First-principles data

compound	case	theory	remark	result
free-standing (100) slab of nonpolar orthorhombic (Pbcn) ZrO2 with 6 cation layers	indexed with a = 5.0 Å, b = 5.6 Å, c = 5.2 Å, 1 × (O → NH) per 29 Å² on each surface	r2SCAN on r2SCAN+rVV10 geometries	not checked against measurements; the Pbcn crystal isn't quite a minimum; it may have no barrier to the lower form; only metastable	γ_surf (mean of both faces, relative to the crystal and free NH3 and H2O at 0 K) 2.56 J m-2; E − E_ref (ref.: bulk monoclinic P21/c with isolated NH3 and H2O at 0 K) 900.3 meV per cation
the reaction BHOC(CH3)(CHC(CH3)(O))* → BOC(CH3)(CHC(CH3)(O))* + H* on Pt(111)	-	RPBE//rev-vdW-DF2	not checked against measurements	ΔE_r (each adsorbed species calculated separately) -0.60 eV